Computed values

According to MACE-MPA-0 (machine-learned potential), ordered Cd0.8Hg0.2Te in I-4m2 has a B0 of 34 GPa.

According to GGA-PBEsol, Pt4Pd3 in Immm has a B0 of 253 GPa.

At the PET-MAD-S 1.6 (machine-learned potential) level, Pd3PtSn8 in Pm-3m shows a B0 of 81 GPa.

At the GGA-PBEsol level, Hf4CrN3 in P6_3/mmc shows a B0 of 188 GPa.

According to HISS, La4SnPbO10 in P2/m has a B0 of 166 GPa.

At the PET-OMat-S (machine-learned potential) level, Sr2FeCoN4 in Cmc2_1 shows a B0 of 91 GPa.

At the r²SCAN level, Fe3InSnPb in Amm2 shows a B0 of 74 GPa.

According to MACE-MPA-0 (machine-learned potential), ScRh2Sn in P4/mmm has a B0 of 149 GPa.

At the GGA-PBEsol level, Cs2KIrH6 in Fm-3m shows a B0 of 25 GPa.

According to GGA-PBEsol, Al5AsTe4 in Immm has a B0 of 64 GPa.

According to PET-MAD-S 1.6 (machine-learned potential), TaRu3Al2 in P4/mmm has a B0 of 208 GPa.

According to PET-OMat-S (machine-learned potential), MnRu5Ga4 in P4/mmm has a B0 of 193 GPa.

At the GGA-PBEsol level, NiAu2Zn3 in P4/mmm shows a B0 of 151 GPa.

At the GGA-PBEsol level, ScFeGe in I4/mmm shows a B0 of 113 GPa.

At the PET-OMat-S (machine-learned potential) level, CaFeIrP2 in I-4m2 shows a B0 of 91 GPa.

At the PET-OMat-S (machine-learned potential) level, FeCo2Pt in P4/mmm shows a B0 of 143 GPa.